First-principles data

1. Ti$_{5}$Si$_{4}$ (100)/MgF$_{2}$ (110) interface: r²SCAN+rVV10 (remark: this method failed a lab check: work of separation) work of separation 0.850 J m-2
2. GaS (0001)/InSiTe$_{3}$ (0001) interface: r²SCAN+rVV10 work of separation 0.213 J m-2, shortest distance across the interface 3.70 angstrom, interfacial dipole energy -0.00940 eV
3. RbF (100)/Bi$_{2}$In$_{4}$S$_{9}$ (101) heterostructure, lattice match 2: r²SCAN+rVV10 with HSE06 band edges barrier height for holes going from RbF to Bi$_{2}$In$_{4}$S$_{9}$ -2.49 eV, barrier height for electrons going from Bi$_{2}$In$_{4}$S$_{9}$ to RbF 2.95 eV
4. BaF$_{2}$ (111)/Ag$_{5}$SbS$_{4}$ (110) interface, lattice match 2: r²SCAN+rVV10 work of separation 0.246 J m-2, shortest distance across the interface 2.42 angstrom, interfacial dipole energy -0.299 eV
5. Nb (110) in contact with rock salt-type HfN (110): r²SCAN+rVV10 work of separation 3.80 J m-2, work of adhesion (capped at twice the metal surface energy) 3.80 J m-2, equilibrium wetting angle θ$_{eq}$ 57.7 deg, interface spacing 1.99 angstrom
6. V$_{2}$AlC (10-10)/ZnF$_{2}$ (100) interface: r²SCAN+rVV10 (remark: this method failed a lab check: work of separation) work of separation 0.914 J m-2
7. Pm-3m KMgF3(110) on P-4m2 AlInP2(100) [zincblende (110)], fit 2: r²SCAN+rVV10 work of separation 1.24 J m-2, shortest distance across the interface 1.82 angstrom, interfacial dipole energy -1.47 eV
8. YPO$_{4}$ (110)/ZnO (11-20) heterostructure: r²SCAN+rVV10 with HSE06 band edges barrier height for holes going from YPO$_{4}$ to ZnO -1.53 eV, barrier height for electrons going from ZnO to YPO$_{4}$ 3.82 eV
9. Zr3BeB5 (Cmcm), partner: Mg(0001): r2SCAN meta-GGA adhesion work on the Mg(0001) surface (r2SCAN meta-GGA) 3.64 J m-2, adhesion-to-cohesion ratio for contact with magnesium (0001) at the r²SCAN level 2.98
10. LaS (100)/Mo (100) interface, lattice match 3: r²SCAN+rVV10 work of separation 2.14 J m-2, shortest distance across the interface 2.52 angstrom, Φ(LaS) − Φ(Mo) -1.92 eV
11. AlP (110)/Si$_{3}$Ge (112) [diamond structure (110)] interface: r²SCAN+rVV10 work of separation 2.64 J m-2, shortest distance across the interface 2.29 angstrom, interfacial dipole energy -0.353 eV
12. Pt (110)/GaAs (110) interface: r²SCAN+rVV10 (remark: this method failed a lab check: work of separation) work of separation 2.86 J m-2